crystal, space group, theory, remark, Wiedemann–Franz electronic thermal conductivity at 300 K [W/(m K)], Pugh ratio (K/G), compressional wave velocity [km/s], shear-wave speed c_s [km/s], v_m [km/s], Debye temperature [K], minimum phonon thermal conductivity [W/(m K)]
LaAg2SnGe, I4mm, r2SCAN meta-GGA, "metallic, and in good metals electrons carry most of the heat", 36, 2.05, 4.05, 2.20, 2.46, 258, 0.59